Computed values

Formula, Space group, System, Theory, Result
trigonal LaY2NC2, P-3m1, biaxially strained by +1% in the (0001) plane, HSE06, density of states within about 0.2 eV of the Fermi energy 0.793 states/eV per atom; elastic strain energy 2.681 meV atom⁻¹; mean biaxial stress (tension positive) 2.393 GPa
cubic HfTi3CN3, Pm-3m, -, LDA (VWN), density of states within about 0.2 eV of the Fermi energy 0.341 states/eV per atom
hexagonal intermetallic LuZrZn6, P-6m2, -, HSE06, density of states within about 0.2 eV of the Fermi energy 0.331 states/eV per atom
HfWCS, P-6m2, -, r2SCAN, density of states within about 0.2 eV of the Fermi energy 0.406 states/eV per atom
NbVN, P31m, -, optB88-vdW, density of states within about 0.2 eV of the Fermi energy 0.479 states/eV per atom
SrAlO3, Pm-3m, +1.5% shear strain between [110] and [001], revTPSS, density of states within about 0.2 eV of the Fermi energy 0.725 states/eV per atom; elastic strain energy 0.572 meV atom⁻¹; shear stress 1.121 GPa
Au3AgZn4, R-3m, +3.38% shear strain between [0001] and [11-20], r2SCAN, density of states within about 0.2 eV of the Fermi energy 0.227 states/eV per atom; elastic strain energy 0.849 meV atom⁻¹; shear stress 0.581 GPa
cubic intermetallic Zr6CdGa, Pm-3, -, TM, density of states within about 0.2 eV of the Fermi energy 0.625 states/eV per atom
tetragonal intermetallic IrPt4, I4/m, uniaxially strained by +1% along [110], MS-PBEl, density of states within about 0.2 eV of the Fermi energy 1.457 states/eV per atom; elastic strain energy 1.194 meV atom⁻¹; applied uniaxial stress (σ > 0 for tension) 2.489 GPa
tetragonal intermetallic Ta3Nb4, I4/mmm, biaxially strained by -2.4% in the (001) plane, r2SCAN, density of states within about 0.2 eV of the Fermi energy 1.376 states/eV per atom; elastic strain energy 15.19 meV atom⁻¹; mean biaxial stress (tension positive) -6.230 GPa
cubic intermetallic V6PtZn, Pm-3, -, HSE06, density of states within about 0.2 eV of the Fermi energy 0.777 states/eV per atom
BaSi2, P6/mmm, +1% uniaxial strain along [11-20], revTPSS, density of states within about 0.2 eV of the Fermi energy 0.569 states/eV per atom; average v_F 5.669 10⁵ m/s; elastic strain energy 0.177 meV atom⁻¹; applied uniaxial stress (σ > 0 for tension) 0.299 GPa
cubic scandium rhodium copper silicide (ScRhCuSi), F-43m, keeping the ScRhCuAl lattice, LDA (VWN), density of states within about 0.2 eV of the Fermi energy 0.546 states/eV per atom; average v_F 4.303 10⁵ m/s
orthorhombic NbW2C2N, Amm2, -, WC, density of states within about 0.2 eV of the Fermi energy 0.139 states/eV per atom
Zr5TiSi4, P4/m, -, HSE06, density of states within about 0.2 eV of the Fermi energy 0.619 states/eV per atom
SbSeO, I4/mmm, on the lattice of SbSO, r2SCAN+D3(BJ)-ATM, density of states within about 0.2 eV of the Fermi energy 0.100 states/eV per atom
NiAs-type titanium monoselenide, -, biaxially strained by -1% in the (11-20) plane, HISS, density of states within about 0.2 eV of the Fermi energy 0.265 states/eV per atom; average v_F 3.358 10⁵ m/s; mean biaxial stress (tension positive) -1.052 GPa
tetragonal Rb2WOCl5, I4mm, -, v2-sregTM, density of states within about 0.2 eV of the Fermi energy 0.449 states/eV per atom
cubic intermetallic Cu3Ga, Fm-3m, -, HISS, density of states within about 0.2 eV of the Fermi energy 0.206 states/eV per atom; average v_F 15.30 10⁵ m/s
cubic CrC (chromium monocarbide), Fm-3m, biaxially strained by -0.8% in the (110) plane, LDA, density of states within about 0.2 eV of the Fermi energy 1.018 states/eV per atom; average v_F 3.253 10⁵ m/s; max. atomic spin moment m_s 0.000 μ_B
rhombohedral Co3PtGeSi3, R3, keeping the Co3NiGeSi3 lattice, optB86b-vdW, density of states within about 0.2 eV of the Fermi energy 0.420 states/eV per atom
Ni3In, P63/mmc, "-2.4% uniaxial strain along [1-100], other dimensions held", rev-vdW-DF2, density of states within about 0.2 eV of the Fermi energy 1.131 states/eV per atom; spin polarization near the Fermi level -37.87 %; max. atomic spin moment m_s 0.185 μ_B
tetragonal titanium nickel copper silicide (TiNiCuSi2), I-4m2, keeping the ZrNiCuSi2 lattice, HSE06, density of states within about 0.2 eV of the Fermi energy 0.274 states/eV per atom
IrGe, R-3m, -, r2SCAN+SOC, density of states within about 0.2 eV of the Fermi energy 0.474 states/eV per atom; average v_F 5.973 10⁵ m/s